Compound  Case  Theory  Remark  Result
Al/P co-substituted HfO₂ (monoclinic, P21/c) with cation fractions of 6.25% and 6.25%, respectively  stress-free, one quasi-random Hf28Al2P2O64 cell  r²SCAN+rVV10  -  mean static permittivity (at fixed strain) 16.6; lowest principal static permittivity (at fixed strain) 14.1; middle principal static permittivity (at fixed strain) 16.5; highest principal static permittivity (at fixed strain) 19.1
polar orthorhombic (Pca21) ZrO2 with Tm on 12.5% of the cation sites and compensating vacancies on 3.12% of the O sites  stress-free, one quasi-random Zr28Tm4O62 cell  DFT (LDA)  the polar phase is strongly distorted  mean static permittivity (at fixed strain) 29.9; static permittivity along the long axis a (at fixed strain) 23.9; static permittivity along b (at fixed strain) 27.3; static permittivity along the polar axis c (at fixed strain) 38.4
rutile TiO2 with 2 Ga for Ti and 1 O vacancy in 8 formula units  lowest arrangement found, (110) film clamped to the lattice of SnO2, space group P1, the ideal rutile cell's axes a ≤ b, single domain at 0 K and fixed strain  DFT-PBEsol  the same calculation in r2SCAN+rVV10 missed its lab check; for one orientation of the dopants; the cell is polar, so this may be a frozen ferroelectric's response; undoped rutile TiO2 comes out much too soft  mean static permittivity 38.2; static permittivity normal to the film 35.0; static permittivity along a 35.0; static permittivity along b 38.3; static permittivity along c 41.2
O-deficient, Sc-doped monoclinic Hf₀.₅Zr₀.₅O₂ (P21/c), 12.5% of cation sites holding Sc and 3.12% of O sites empty for charge neutrality  clamped to the polar phase's (111) plane at +2% biaxial strain, in its own lowest orientation, one quasi-random Hf14Zr14Sc4O62 cell  DFT (LDA)  not checked against measurements  mean static permittivity (at fixed strain) 19.2; static permittivity normal to the film (at fixed strain, with its long axis at about 55° to the film's normal, its twofold axis at about 55° to the film's normal and the normal within its obtuse angle) 20.1; mean optical permittivity 5.21; lowest principal static permittivity (at fixed strain) 17.0; middle principal static permittivity (at fixed strain) 20.2; highest principal static permittivity (at fixed strain) 20.4
t-phase (P42/nmc) HfO₂ containing 12.5 at.% Y on a cation basis and compensating V_O on 3.12% of the O sites, with Y successively filling adjacent cation planes parallel to (001) of the polar phase  stress-free, Hf28Y4O62 cell  DFT (r2SCAN)  the same calculation in r2SCAN+rVV10 missed its lab check; the tetragonal cell is distorted, and is tetragonal only on average  mean static permittivity (at fixed strain) 29.3; lowest principal static permittivity (at fixed strain) 23.5; middle principal static permittivity (at fixed strain) 31.8; highest principal static permittivity (at fixed strain) 32.5
polar o-HfO₂ with 9.38% of the cations replaced by Ba and 4.69% of the O sites left vacant as compensation  stress-free, one quasi-random Hf29Ba3O61 cell  DFT (r2SCAN)  a more distorted form of the stress-free polar phase is lower  mean static permittivity (at fixed strain) 23.4; static permittivity along the long axis a (at fixed strain) 21.3; static permittivity along b (at fixed strain) 24.2; static permittivity along the polar axis c (at fixed strain) 24.6
monoclinic (P21/c) Hf0.5Zr0.5O2 with Ge on 6.25% of the cation sites  clamped to the polar phase's (111) plane at -1% biaxial strain, in its own lowest orientation, one quasi-random Hf15Zr15Ge2O64 cell  DFT (LDA)  not checked against measurements; the monoclinic phase is strongly distorted  mean static permittivity (at fixed strain) 22.1; static permittivity normal to the film (at fixed strain, with its long axis at about 55° to the film's normal, its twofold axis at about 55° to the film's normal and the normal within its acute angle) 21.1; mean optical permittivity 5.11; lowest principal static permittivity (at fixed strain) 16.3; middle principal static permittivity (at fixed strain) 21.8; highest principal static permittivity (at fixed strain) 28.3
TiO₂ in its rutile form  (101) film strained 25% of the way to the lattice of MoO2, space group P21/c, the ideal rutile cell's axes, single domain at 0 K and fixed strain  DFT (LDA)  the same calculation in r2SCAN+rVV10 missed its lab check; undoped rutile TiO2 comes out much too soft  mean static permittivity 411; static permittivity normal to the film 401; static permittivity along a 282; static permittivity along b 342; static permittivity along c 610
polar orthorhombic (Pca21) ZrO2 with Ti on 3.12% of the cation sites  stress-free, one quasi-random Zr31TiO64 cell  r²SCAN+rVV10  -  mean static permittivity (at fixed strain) 26.3; static permittivity along the long axis a (at fixed strain) 22.2; static permittivity along b (at fixed strain) 28.4; static permittivity along the polar axis c (at fixed strain) 28.4
t-phase ZrO₂ (space group P42/nmc)  clamped to the polar phase's (101) plane at -3% biaxial strain, in its own lowest orientation  r²SCAN+rVV10  this method missed its lab check  mean static permittivity (at fixed strain) 34.3; static permittivity normal to the film (at fixed strain, with its fourfold axis at about 45° to the film's normal) 36.9; lowest principal static permittivity (at fixed strain) 17.5; middle principal static permittivity (at fixed strain) 36.2; highest principal static permittivity (at fixed strain) 49.2
monoclinic (P21/c) Hf0.5Zr0.5O2 with Ca on 6.25% of the cation sites and Nb on 12.5% of the cation sites  stress-free, one quasi-random Hf13Zr13Nb4Ca2O64 cell  r²SCAN+rVV10  -  mean static permittivity (at fixed strain) 19.8; lowest principal static permittivity (at fixed strain) 15.9; middle principal static permittivity (at fixed strain) 20.9; highest principal static permittivity (at fixed strain) 22.6
TiO₂:Y,H (rutile, 2 Y_Ti + 2 H_i in 8 f.u.)  lowest arrangement found, stress-free, space group Ima2, the ideal rutile cell's axes a ≤ b, single domain at 0 K and fixed strain  DFT (LDA)  the same calculation in r2SCAN+rVV10 missed its lab check; undoped rutile TiO2 comes out much too soft  mean static permittivity 43.7; static permittivity along a 38.9; static permittivity along b 38.9; static permittivity along c 53.2